According to r2SCAN, TaNb3 (space group Pm-3n) has a magnetization M of 0.00 μB per atom.
According to r2SCAN, Ca2Ni3 (space group P-3m1) has a magnetization M of 0.00 μB per atom.
According to r2SCAN, monoclinic RbVP2S7 (space group C2) has a magnetization M of 0.00 μB per atom.
At the r2SCAN level, tetragonal K2Cu3CdSe4 (space group P42/mcm) shows a magnetization M of 0.00 μB per atom.
At the r2SCAN level, Mn2TlSbTe (space group P3m1) shows a magnetization M of 0.00 μB per atom.
According to PBE, hexagonal MgF2 (magnesium fluoride) (space group P63/mmc) has a magnetization M of 0.00 μB per atom.
According to PBE, cubic NdB6 (neodymium hexaboride) (space group Pm-3m) (remark: 4f moments left out) has a magnetization M of 0.00 μB per atom.
At the PBE level, rhombohedral TiW4C5 (space group R-3m) shows a magnetization M of 0.00 μB per atom.
At the r2SCAN level, ScMn4Ga8 (space group I4/mmm) (remark: the magnetic order is undecided) shows a magnetization M of 0.78 μB per atom.
According to r²SCAN+D4, monoclinic SiICl2 (space group C2/m) has a magnetization M of 0.00 μB per atom.
According to r2SCAN, orthorhombic HgF2 (mercuric fluoride) (space group Pmm2) has a magnetization M of 0.00 μB per atom.
According to r²SCAN+rVV10, cubic Cs2SrSnI6 (space group Fm-3m) has a magnetization M of 0.00 μB per atom.
At the PBE level, rhombohedral CoSc2CrO6 (space group R3) shows a magnetization M of 0.30 μB per atom.
According to r2SCAN, tetragonal U2RuN2 (space group I4/mmm) has a magnetization M of 0.74 μB per atom.
At the r2SCAN level, monoclinic Ca2BC2N2(CN) (space group Cm) shows a magnetization M of 0.00 μB per atom.
At the PBEsol level, η-TiNi3 shows a magnetization M of 0.00 μB per atom.